crystal; system; functional; remark; ⁶⁷Zn isotropic hyperfine interaction A_iso [MHz]; axial component (A∥ − A_iso)/2 of the ⁶⁷Zn hyperfine tensor [MHz]
zinc oxide; K substitutional on Zn, charge 0, spin 1/2, about Cs symmetry, nucleus: Zn with 4 O at 1.96 to 1.99 Å, 3.34 Å from the atom with the most spin, mean of 2 alike; PBEsol on HSE06 geometries; "another electronic state than HSE06's; the isotropic part lacks core polarization"; -2.25; -0.30